DFT results

In₃GaAs₄ (space group R3m) (+1.2% axial strain in the [0001] direction) was studied in rev-vdW-DF2, where its mean atomic volume equals 28.5 Å^3/atom.
Ba5Fe2RuO10 (space group I4/mmm) was studied in PBE+U, where its mean atomic volume equals 16.6 Å^3/atom.
Within LAK, Ge₂ZrSnO₆ (space group R3m) (biaxially strained by -1% in the (10-10) plane) is found to have a mean atomic volume of 14.1 Å^3/atom.
Within r2SCAN+rVV10, Mo₂SSeTe₂ (space group P3m1) (biaxially strained by +1% in the (0001) plane) is found to have a mean atomic volume of 22.6 Å^3/atom.